crystal; case; method; remark; result
neutral Br atom interacting with a neutral Os atom in vacuum; lowest-lying state found, central collision (b = 0), energy in the centre-of-mass frame; scalar-relativistic ωB97M-V; not checked against measurements; "r_min(E = 300 eV) 0.927 Å; r_min(E = 1000 eV) 0.685 Å; r_min(E = 3000 eV) 0.507 Å"
SiGe:Al (F-43m, N_Al = 8.7×10²⁰ cm⁻³, 3.7% of Si sites); ordered alloy phase, periodic dopants in the neutral charge state, undoped r2SCAN lattice vectors, spin-orbit effects omitted; TASK on r2SCAN geometries; not checked against measurements; "zone-folding-corrected Fermi velocity ratio v_F(doped)/v_F(undoped band) 0.98; unfolded-band spectral weight at k_F 92 %; proportion of the band's wavefunction weight on Al sites at E = E_F 3.0 %; pre-doping band weight on the replaced atom at E_F 1.5 %"